Task: estimate the r²SCAN+rVV10 result for Sc5SbTe4 (Immm).
Answer: interband imaginary permittivity ε″ at 0.5 eV 8.5, interband imaginary permittivity ε″ at 0.75 eV 4.2, interband imaginary permittivity ε″ at 1 eV 3.6, interband imaginary permittivity ε″ at 1.25 eV 4.2, interband imaginary permittivity ε″ at 1.5 eV 3.8 and interband imaginary permittivity ε″ at 2 eV 5.1

Q: What does DFT (r2SCAN) give for orthorhombic InCo2Zr2 (Cmmm)?
A: The formation energy from the elements is -0.32 eV/atom.

Q: What does r²SCAN shifted to the HSE06 gap give for LiLaOSe (P4/nmm)?
A: The threshold energy for direct absorption of 1 per micrometer is 4.05 eV, the calculated energy difference ΔE (absorption onset minus band gap) is 0.35 eV, the threshold energy for direct absorption of 10 per micrometer is 4.56 eV, the linear absorption coefficient (direct transitions, 589 nm) is 0.00 per μm and the theoretical maximum power conversion efficiency of a 0.5 μm thick solar cell from direct absorption is 0.0 %.

Q: What does DFT (r2SCAN) give for AgPt2Se4 (Fd-3m)?
A: The shear modulus of elasticity is 15.7 GPa, the Young's modulus E is 44.3 GPa, the lateral contraction ratio ν is 0.41, the D_calc is 8.65 g/cm³, the bulk modulus of elasticity is 81.8 GPa and the universal elastic anisotropy (AU) is 2.0.

Q: What does DFT (r2SCAN) give for tetragonal NiFe2Nb (P4/mmm)?
A: The real part of the relative permittivity at 633 nm is 15 and the imaginary part of the dielectric function at 633 nm is 39.

Task: estimate the r²SCAN+rVV10 result for hexagonal Nb3SrSe6 (P6_3/mcm).
Answer: formation energy from the elements -1.32 eV/atom

Q: What does r²SCAN+U+rVV10 give for monoclinic CrP5O15 (P2_1/m)?
A: The dNN(P–O) is 1.45 Å and the dNN(Cr–O) is 1.85 Å.

Q: What does r²SCAN+U give for ScCrTaO6 (P42nm)?
A: The VBM offset between the two spin channels is 0.19 eV and the absolute difference between majority- and minority-spin CBM energies is 1.76 eV.

Task: estimate the DFT (r2SCAN) result for orthorhombic AgZr2C (Cmcm).
Answer: (ρλ)_max (worst transport axis) 25.5 ×10⁻¹⁶ Ω m²

Q: What does DFT (r2SCAN) give for monoclinic Zr4PS5 (C2/m)?
A: The shear modulus of elasticity is 46.9 GPa, the Young's modulus E is 117 GPa, the lateral contraction ratio ν is 0.25, the D_calc is 4.36 g/cm³, the bulk modulus of elasticity is 73.6 GPa and the universal elastic anisotropy (AU) is 0.87.

Q: What does DFT (r2SCAN) give for orthorhombic Zr2Pb4Sb2O13 (Imm2)?
A: The electron effective mass for density of states calculations is 0.37 m0, the electron effective density of states (Nc) at room temperature is 5.8e+18 cm^-3, the spacing of the two lowest CBs is 1.66 eV, the effective hole mass is 1.5 m0, the valence band DOS mass is 1.5 m0 and the effective density of states for holes at room temperature is 4.8e+19 cm^-3.

Q: What does r²SCAN+rVV10 give for tetragonal Re2K3NCl10 (I4/mmm)?
A: The E(VB) − E(VB−1) in the spin channel of the valence-band maximum is 0.00 eV.